First-principles data

compound	symmetry	case	functional	remark	IP [eV]
Te5Se	C2	(100) surface, 17.6 Å film	HSE06	-	5.29
As5GaIn4	Imm2	(100) face, film thickness 8.6 Å	r2SCAN	-	5.16
In2SSe	Pmn21	(100) face, film thickness 8.1 Å	PBEsol	-	5.44
AlCu2InO4	P-3m1	(11-20) face, film thickness 6.2 Å	HSEsol	-	5.56
Al5As4P	Imm2	(100) face, film thickness 6.0 Å	HSE06@PBE	-	5.80
Al2CS	R3m	(11-20) surface, 3.5 Å film	PBE	-	4.89
GaInSe2	P3m1	sheet, 3-layer-thick film	LDA	doubtful	5.21
Hf2ZrSe6	C2/m	sheet, 2 layers	HSE06	-	5.94